compound, symmetry, functional, result
BaZnSbF, "P4/nmm, No. 129", DFT-r2SCAN, ΔHf -2.01 eV atom⁻¹
Sr2Ir3CuSn4, P-4m2, DFT-r2SCAN, hyperbolic bandwidth 0.00 eV; interband ε2 averaged over 800–2500 nm 41
Sr3In4Bi4, Immm, r2SCAN+rVV10, single-crystal elastic constant C44 4.0 GPa; single-crystal elastic constant C55 8.1 GPa; single-crystal elastic constant C66 15.4 GPa
Cd2Zn2Te3Se, C2, r2SCAN+rVV10, electron effective mass along a direction 31° from the reciprocal axis c* 0.11 m0; electron effective mass along b 0.11 m0; electron effective mass along a direction 31° from [100] 0.11 m0